Calculated properties

According to vdW-DF-C09, Ba2PoMnO6 [Fm-3m] (remark: not the ground state) has a hole mass (harmonic mean over directions) of 0.301 m_e and a largest spin moment on one atom of 2.671 μB.
At the DFT (LDA) level, Ga8As3Sb5 [Pm] shows a density of states within about 0.4 eV of the Fermi level of 0.053 states/eV per atom.
According to vdW-DF2, Al₅Ni₂Co₂Ru (010) [Amm2] (film thickness 6.0 Å) has a density of states within about 0.2 eV of the Fermi level of 0.706 states/eV per atom and a largest spin moment on one atom of 0.006 μB.
According to DFT (r2SCAN), a neutral Nb-on-Al antisite in Nb6PtAl [Pm-3] (32-atom cell) has a density of states within about 0.4 eV of the Fermi level of 1.049 states/eV per atom.
According to DFT (r2SCAN), Sr2TaTiNi2As4 [C222] has a density of states within about 0.4 eV of the Fermi level of 0.576 states/eV per atom, a shear modulus (Hill average) of 28.61 GPa, a Young's modulus (Hill average) of 76.08 GPa, an energy of mixing from SrTaNiAs2 and SrTiNiAs2 in the I-4m2 structure of -4.232 meV/atom, a Poisson's ratio (Hill average) of 0.329 and a longitudinal speed of sound in a polycrystal of 4.114 km/s.
According to DFT (r2SCAN), Ga₄InPAs₄ (112̄0) [R3m] (film thickness 6.0 Å) has a calculated band gap of 0.61 eV.
At the hybrid DFT (HSE06) level, a (100)-oriented film of GaAuNi₂ (film thickness ~9 Å, plane indexed on the ordered lattice, Pt replacing the outermost Ni atoms) shows a work function of 4.77 eV.
According to vdW-DF2, MoCs₂F₆ [P3̄m1] has a largest spin moment on one atom of 1.579 μB.